HSE gives the I(C) defect in zinc-blende silicon carbide (q = +1) (remark: from a small supercell, whose images affect the defect strongly) a d(I–Si) for the 4 closest Si atoms of 2.43 Å and an I–Si stretching force constant for the 4 nearest Si neighbors of 8.4 eV/Å².